Within PBEsol, HfZr2TiS4O4 (No. 5) (remark: doubtful: the cell and its end members may not have kept one structure) is found to have a mixing energy relative to HfZr2TiO8 and HfZr2TiS8 in the C222 structure of 196.3 meV atom⁻¹.